DFT results

Ca2Tl8N [P-3m1, no. 164]; r2SCAN+rVV10; current spin polarization (I_maj − I_min)/(I_maj + I_min): 0.0 %; rms Fermi velocity: 7.36 10⁵ m/s; minimum plasma frequency over all directions: 1.37 eV; ρ × λ: 20.4 10⁻¹⁶ Ω m²; ρ × λ (best axis): 14.3 10⁻¹⁶ Ω m²; resistivity–mean free path product along the least favorable axis: 145.0 10⁻¹⁶ Ω m²
M-neodymium tantalate, temperature: 300; r2SCAN meta-GGA; κL along the highest-κ direction at 300 K (r2SCAN, BTE): 4.97 W/(m·K); isotope-pure κph at T = 300 K, averaged over directions (BTE, r2SCAN): 4.29 W/(m·K); relative weight of four-phonon processes in the scattering of heat-conducting phonons at 300 K (r2SCAN Boltzmann transport): 8 %; phonon mean free path at 50% cumulative lattice thermal conductivity at 300 K (BTE, r2SCAN): 15.8 nm
Ra2TiO4 [C2/m, no. 12]; GW (G0W0 from r2SCAN); calculated electronic band gap: 5.5 eV
RaMg2N2 [I4/mcm, no. 140]; r2SCAN meta-GGA; calculated electronic band gap: 1.3 eV
NaSnCl3 (sodium tin trichloride) [R3c, no. 161]; r2SCAN+rVV10; largest squared coupling factor of the longitudinal thickness mode: 37.3 %; maximum longitudinal piezoelectric stress coefficient: 0.96 C/m2; maximum effective transverse piezoelectric coefficient e31,f: 0.63 C/m2; maximum piezoelectric energy-harvesting FOM (e31,f)²/(ε_0ε_r): 3.1 GPa; hydrostatic piezoelectric charge coefficient: 60.1 pC/N; minimum principal strain per unit electric field along the polar axis: 15.1 pC/N
(HF)3(NF3) [R-3, no. 148]; r2SCAN+D4; magnetization M: 0.0 μB per atom
Ba3O2(O2) [Imm2]; r2SCAN meta-GGA; largest squared coupling factor of the longitudinal thickness mode: 5.8 %; piezoelectric charge coefficient d33 along the direction of its maximum: 10.9 pC/N; maximum longitudinal piezoelectric stress coefficient: 1.03 C/m2; maximum effective transverse piezoelectric coefficient e31,f: 0.53 C/m2; g33,max: 67.5 mV m/N; maximum piezoelectric energy-harvesting FOM (e31,f)²/(ε_0ε_r): 1.7 GPa
Tl4CdBr6 [Im-3m]; r2SCAN+rVV10; magnetization M: 0.0 μB per atom